Computed values

compound; symmetry; system; method; remark; result
Br-substituted anatase TiO2(001), with 3.1 O/nm² of the initially bare surface replaced by 2 Br per O; -; cell area 1.28 nm²; RPBE//r2SCAN+rVV10; "a rebuilt layer, which a real surface needn't reach; the starting surface has a lower form"; vacuum level shift relative to the unmodified surface, referenced to the electrostatic potential deep in the slab 1.19 eV
gas-phase dissociation MoCl4(thf)2 → MoCl3(thf)2 + Cl; -; thf: tetrahydrofuran; B2GP-PLYP-D3(BJ)//ωB97X-D3(BJ); not checked against measurements; bond dissociation energy D_0 3.03 eV
short-circuited Pt(001)/BaTiO3(001)/Pt(001) capacitor with a tetragonal P4mm film; -; 17 cation planes, TiO2 termination, platinum (fcc) strained to fit the film, abrupt single-domain model, hafnium replacing every outermost cation at the top interface, P directed toward the top, counting planes from the interface P points away from; r2SCAN+rVV10; not checked against measurements; "average cation Bader charge in cation layer 13 2.28 e; average cation Bader charge in cation layer 14 1.56 e; average cation Bader charge in cation layer 15 2.28 e; average cation Bader charge in cation layer 16 1.56 e; average cation Bader charge in cation layer 17 2.48 e"
amorphous In-Ga-Zn-O (In:Ga:Zn = 5:1:6); -; "O atom (bonded to 2 In and 2 Zn; 3.41 Å from the defect) at an O vacancy (charge +2; the missing O was bonded to 1 In and 2 Zn; nearest metals In at 2.2 Å, Zn at 2.7 Å, Zn at 2.8 Å, Zn at 2.8 Å and Zn at 3.0 Å)"; LAK on r2SCAN geometries; "such values missed their lab check; a learned potential made the glass; includes a lasting rearrangement of the glass"; oxygen-17 quadrupolar coupling C_Q -3.36 MHz
β-Si3N4(0001) covered with NH2 (6.0 nm⁻²) and NH (6.0 nm⁻²); -; band of the symmetric N-H stretch of weakly hydrogen-bonded NH2 bonded to Si (3 modes per cell) at the reacting site before the step N-H* + RuCp2 → N-Ru(C5H5)* + CpH, simulation cell of 1.5 nm²; r2SCAN+rVV10; -; "⟨d⟩ of the stretching bonds 1.011 Å; Cartesian interatomic force constant along the bond 41.8 eV/Å²; H···N hydrogen-bond length 2.24 Å"
alpha-Al2O3; R-3c, No. 167; Ta-for-Al substitution, charge +1, spin 1/2, about C1 symmetry, nucleus: Al with 6 O at 1.85 to 1.98 Å, 3.59 Å from the atom with the most spin; DD-PBE0 on HSE06 geometries; the isotropic part lacks core polarization; "isotropic component of the aluminum-27 hyperfine interaction 14.3 MHz; b(²⁷Al) = (A∥ − A_iso)/2 1.05 MHz"
hydrogen interstitial (H_i) in amorphous In-Sn oxide with In:Sn = 5:1; -; Fermi level at the conduction band edge, relative to ½H2; r²SCAN; "a learned potential made the glass; not checked against measurements"; "standard deviation over samples of the formation energy at the most stable site, charge +1 0.11 eV; between-sample standard deviation of the formation energy at the energetically most favorable site for charge -1, with the -1 state restricted to the hydride 0.34 eV"
bare In0.5Ga0.5As(110) slab; -; "etch step *InF + HF(g) → *InF-F + H (on 1 As) (HF splitting its H-F bond; once the site has reacted with 1 HF), in-plane cell area of 1.46 nm²"; r2SCAN+rVV10; "the alloy is an ordered stand-in; the saddle covers only a later part of the step"; change Δp in the outward component of the cell's electric dipole moment from the starting surface to the activated complex -0.02 e Å
an O vacancy holding one H in amorphous Sn-Zn oxide (Sn:Zn = 2:1); -; mean over sites; HISS; "a learned potential made the glass; not checked against measurements; leaves out levels buried in the valence band, so may be too shallow; some of its traps are shallow in r2SCAN, and may ionise in a larger cell"; position of the filled Kohn-Sham defect state relative to the CBM, q = -1 -1.34 eV
wurtzite GaN; -; Be-for-Ga substitution paired with an Al-for-Ga substitution, total magnetization (μB): 1 for q = 0, 0 for q = -1; DD-r2SCAN; "from an extrapolated curve; such barriers missed their lab check, and real ones can be far lower"; "Marcus barrier height for electron trapping at the defect with charge 0 0.69 eV; hole capture barrier Eb (classical, CCD, initial charge state q = -1) 0.04 eV; Marcus activation energy for hole capture by the defect in charge state -1 0.04 eV"
MgZnO2 in space group Pmc2₁ doped to 2.6×10²¹ cm⁻³ with Ga on the Mg sublattice (12.5% of sites); -; chemically ordered alloy, periodic neutral impurities, r2SCAN lattice of the undoped host, spin-orbit coupling neglected; HSE06 on r2SCAN geometries; not checked against measurements; "change in VBM energy due to doping, with the host atom cores as reference -0.095 eV; unfolded weight at the valence band edge Ev 97 %; percentage contribution of gallium to the valence band maximum (VBM) 0.5 %; change in CBM energy due to doping, with the host atom cores as reference -0.548 eV; band-unfolding weight of the CBM state 96 %; Ga contribution to the conduction band minimum 6.3 %"
the reaction SiH2Cl2* → SiH2Cl* + Cl* on Ni/Si-terminated NiSi(111) precovered with 0.6 iPr-dad per nm²; -; 1.54 nm² cell, iPr-dad: 1,4-diisopropyl-1,4-diazabutadiene; optB88-vdW//rev-vdW-DF2; "the same calculation in rev-vdW-DF2 missed its lab check on clean surfaces' barriers; the path may rise further; only an estimate, as no saddle converged"; "barrier height from the adsorbed reactant to the transition state 0.30 eV; reverse Ea relative to isolated adsorbed products 1.71 eV; ETS − E(gas-phase reactant) -0.26 eV"